{"compound": "Mg₂Co₁₀As₃P", "space_group": "C2, monoclinic", "method": "HSEsol", "theoretical band gap [eV]": 0.00}